r2SCAN+rVV10 gives SrPd5 (space group P6/mmm) a B_0 of 128 GPa.
DFT-r2SCAN predicts that Fe2Pd5 (space group I4/mmm) has a rigidity modulus of 63 GPa and a Young modulus of 169 GPa.
r2SCAN+rVV10 predicts that a neutral Hg vacancy in Hg3TeS2 (space group Cc) (Hg-rich) has an E_form of 1.22 eV.
DFT-r2SCAN gives Sm2Mn2Fe15 (space group R-3m) a lowest antisite pair formation energy of -0.02 eV.